The (010) surface plane of orthorhombic cesium silver bromide CsAgBr₂ (Cmcm) (Br termination above Cs) was studied in r2SCAN+rVV10, where its surface energy equals 0.2 J/m².